Simulation summary

ordered NiTe$_{0.5}$Se$_{1.5}$ (C2/m) | MACE-MPA-0 (machine-learned potential) (remark: doubtful: it includes the strain energy of another functional's geometry) | energy relative to the ordered R$\bar{3}$m structure -23.59 meV atom⁻¹
Ba2 Pd1 S1 (P4/mmm) | DFT-r2SCAN | energy relative to the ordered R$\bar{3}$m structure -15.60 meV atom⁻¹
AgInSe$_2$ (silver indium diselenide) (P4/mmm) | MS1 (remark: doubtful: it includes the strain energy of another functional's geometry) | energy relative to the ordered R$\bar{3}$m structure 52.50 meV atom⁻¹
Ba4AgAu2Bi (R3m), R3m order with 25% unlike pairs | DFT-HSE06 (remark: doubtful: it includes the strain energy of another functional's geometry) | energy relative to the ordered R$\bar{3}$m structure 0.472 meV atom⁻¹
SnGeSe2 (Fd-3m) | DFT-r2SCAN | energy relative to the ordered R$\bar{3}$m structure 0.062 meV atom⁻¹
Ca1 N2 Zr1 (Imma) | DFT-HSE06 (remark: doubtful: it includes the strain energy of another functional's geometry) | energy relative to the ordered R$\bar{3}$m structure 154.5 meV atom⁻¹
Y5Ti3N8 (R-3m), C2/m order with 50% unlike pairs | HSE03 (remark: doubtful: it includes the strain energy of another functional's geometry) | energy relative to the ordered R$\bar{3}$m structure 0.001 meV atom⁻¹
Ca1 Ge1 Te2 (P4/mmm) | PET-OMAD-S (machine-learned potential) | energy relative to the ordered R$\bar{3}$m structure -23.55 meV atom⁻¹